First-principles data

crystal	case	method	remark	result
bare amorphous HfO2 substrate	C atom (in C5H7O2; bonded to O and 2 C; one of 2 alike) of reacted acetylacetone (enol) (split into C5H7O2 (on Hf) and H (on O)), coverage 0.84 per nm²	r2SCAN on r2SCAN+rVV10 geometries	one small patch, and a learned potential made the glass; other products may be lower	ground-state Bader charge of C 0.70 e
4H-silicon carbide	substitutional arsenic impurity at the silicon site next to a missing silicon atom, 4H polytype, charge -3, on the Si site with 4 C at 1.88 to 1.89 Å and the Si site with 4 C at 1.89 to 1.90 Å, atom: C with 3 Si at 1.77 Å, 2.1 Å from the defect	r²SCAN	-	ground-state Bader charge of C -2.65 e; defect-induced change in the Bader charge on carbon 0.08 e